First-principles data

We ran r2SCAN on OsV$_{2}$O$_{6}$ (P-42$_{1}$m) and found that its formation energy is -2.11 eV per atom.
We ran r2SCAN on K4Al3Si3O12Br (P-43n) and found that its formation energy is -2.93 eV per atom.
We ran HSE06 on NH4Cu2F5 (Cc) and found that its formation energy is -1.40 eV per atom.
We ran r2SCAN on LaNi$_{5}$Si$_{3}$ (Cmcm) and found that its formation energy is -0.70 eV per atom.
When LiTaPd$_{2}$ (C2/m) (spin-paired calculation) is calculated with r2SCAN, the formation energy is -0.28 eV per atom.
When sodium metavanadate (C2/c) (spin-paired calculation) is calculated with r2SCAN, the formation energy is -2.35 eV per atom. As measured, NaVO3 (monoclinic, C2/c) has a formation enthalpy of -1145 kJ/mol (298 K).
When Mn$_{2}$CrCl$_{6}$ (C2/m) is calculated with r2SCAN+U+rVV10, the formation energy is -1.50 eV per atom.
When GdTl (P4/mmm) is calculated with r2SCAN, the formation energy is -0.48 eV per atom.
When Na$_{2}$MnSnS$_{4}$ (P2/m) is calculated with PBE, the formation energy is -0.77 eV per atom.
When RbMgSb (P-6m2) is calculated with r2SCAN+rVV10, the formation energy is -0.59 eV per atom.
We ran r2SCAN+U on Mn7O8 (C2/m) and found that its formation energy is -1.95 eV per atom.
When KBa$_{2}$Nb$_{3}$O$_{10}$ (Amm2) is calculated with r2SCAN, the formation energy is -3.04 eV per atom.